Y2SeO5 (Aem2, orthorhombic) by r²SCAN+D3(BJ) => atomic volume 14.2 Å³ per atom
Ge3SeTe2 (P3m1, trigonal), biaxially strained by -1.2% in the (0001) plane by DFT (r2SCAN) => atomic volume 26.3 Å³ per atom
Ag4SiGeSe6 (Cm, monoclinic) by DFT (r2SCAN) => atomic volume 25.2 Å³ per atom
RbKAg2Se2 (P4mm, tetragonal) by vdW-DF-C09 => atomic volume 25.8 Å³ per atom
Sr2Cu2ZnO2Se2 (I4/mmm, tetragonal) by hybrid DFT (HSE06) => atomic volume 17.0 Å³ per atom
Mo3As2P (P-62c, hexagonal) by PET-OMat-S (machine-learned potential) => atomic volume 15.7 Å³ per atom
CS2 (Cmce, orthorhombic), at 6 GPa by DFT (LDA) => atomic volume 16.6 Å³ per atom
LaTa2Ge2 (I4/mmm, tetragonal) by DFT (PBEsol) => atomic volume 20.1 Å³ per atom
YZr2N3 (I4/mmm, tetragonal), biaxially strained by -1% in the (001) plane by MS-B86bl => atomic volume 12.7 Å³ per atom
MgCu4Sn (F-43m, cubic) by r²SCAN+rVV10 => atomic volume 14.1 Å³ per atom
Pb2Sn2Se2STe (Cm, monoclinic), biaxially strained by +3% in the (001) plane by hybrid DFT (HSE06) => atomic volume 30.1 Å³ per atom
Ti2Rh (I4/mmm, tetragonal), uniaxially strained by -2% along [001] by mBEEF => atomic volume 14.9 Å³ per atom